Computed values

PhSH adsorbed on Mo(110), with half a layer of O in threefold hollows (2×1) (not dissociated, surface concentration 0.89E14 cm-2) was studied in rev-vdW-DF2, where its shortest S-Mo bond length between adsorbate and surface equals 2.63 Å.
EtSH adsorbed on bare β-Mo2N(001) (not dissociated, surface concentration 0.69E14 cm-2) was studied in vdW-DF2 (remark: the surface is metastable, as it has a lower form; at best metastable, as a reacted form is lower in r2SCAN+rVV10), where its shortest S-Mo bond length between adsorbate and surface equals 2.65 Å.